First-principles data

## Nb-Mo-Co compound Nb2MoCo (space group P4/mmm)
HSE06 results
average DOS within approximately ±0.2 eV of the Fermi level: 0.474 states/eV per atom
degree of spin polarisation around EF: 48.26 %
maximum site-projected spin moment: 1.880 μB

## hafnium phosphide HfP2 (space group P4/nmm)
LDA results
average DOS within approximately ±0.2 eV of the Fermi level: 0.314 states/eV per atom

## Y-Pd-Cu compound YPdCu4 (space group R3m)
r2SCAN+SOC results
remark: doubtful: the average over energy may be far from the value at the Fermi level itself, and can even change the other way
average DOS within approximately ±0.2 eV of the Fermi level: 0.527 states/eV per atom

## D022 TaNi3, (100) biaxial strain, ε = +2.4%
HSE06 results
average DOS within approximately ±0.2 eV of the Fermi level: 0.258 states/eV per atom
Fermi velocity averaged over the Fermi surface: 6.324 10⁵ m/s
strain energy: 11.93 meV atom⁻¹
average of the two in-plane principal stresses (tension taken as positive): 6.217 GPa

## LuC8 (space group P6/mmm)
PBEsol results
average DOS within approximately ±0.2 eV of the Fermi level: 0.187 states/eV per atom
Voigt–Reuss–Hill shear modulus: 114.5 GPa
Young's modulus (Voigt–Reuss–Hill average): 287.9 GPa
single-crystal elastic constant C11: 796.0 GPa
single-crystal elastic constant C12: 118.8 GPa
single-crystal elastic constant C13: 50.83 GPa

## Ag-Ni-Ga compound AgNi2Ga (space group P4/mmm)
TM results
average DOS within approximately ±0.2 eV of the Fermi level: 0.335 states/eV per atom

## platinum vanadium silicide PtV2Si2 (space group P4/mbm), lattice fixed to that of PtNi2Si2
WC results
average DOS within approximately ±0.2 eV of the Fermi level: 0.778 states/eV per atom

## Sc-Ti-In compound Sc3TiIn4 (space group I4/mmm)
r²SCAN results
average DOS within approximately ±0.2 eV of the Fermi level: 0.436 states/eV per atom
degree of spin polarisation around EF: 35.12 %

## Au-Ag-Cu-In compound Au2AgCuIn2 (space group C2)
r²SCAN results
average DOS within approximately ±0.2 eV of the Fermi level: 0.248 states/eV per atom
direction-averaged ωp: 6.476 eV
directionally averaged resistivity–mean free path product: 13.54 10⁻¹⁶ Ω m²

## Mo4InC2As (space group P-6m2), lattice fixed to that of V4InC2As
r2SCAN+D3(BJ)-ATM results
average DOS within approximately ±0.2 eV of the Fermi level: 0.516 states/eV per atom

## BaAgAl2Si (space group Imm2)
HSEsol+SOC results
average DOS within approximately ±0.2 eV of the Fermi level: 0.210 states/eV per atom

## HfTiRuZn (space group I4/mmm)
HSE06 results
average DOS within approximately ±0.2 eV of the Fermi level: 0.234 states/eV per atom
Voigt–Reuss–Hill shear modulus: 84.71 GPa
Young's modulus (Voigt–Reuss–Hill average): 216.3 GPa
single-crystal elastic constant C11: 300.4 GPa
single-crystal elastic constant C12: 101.2 GPa
single-crystal elastic constant C13: 115.3 GPa

## C40 TaGe2, under +2.25% shear between [0001] and [1-100]
HSE06 results
average DOS within approximately ±0.2 eV of the Fermi level: 0.307 states/eV per atom
strain energy: 2.899 meV atom⁻¹
shear stress: 2.588 GPa

## C40 VSi2, under +1.5% shear between [11-20] and [1-100]
SOGGA results
average DOS within approximately ±0.2 eV of the Fermi level: 0.588 states/eV per atom
strain energy: 1.535 meV atom⁻¹
shear stress: 2.635 GPa

## Mg-Y-Pt compound MgYPt4 (space group F-43m), lattice fixed to that of MgYNi4
WC results
average DOS within approximately ±0.2 eV of the Fermi level: 0.371 states/eV per atom

## Ca-La-Co-Ni compound Ca2La4CoNi3 (space group Cm), (001) biaxial strain, ε = +1%
HSE06 results
average DOS within approximately ±0.2 eV of the Fermi level: 0.680 states/eV per atom
strain energy: 1.380 meV atom⁻¹
average of the two in-plane principal stresses (tension taken as positive): 0.788 GPa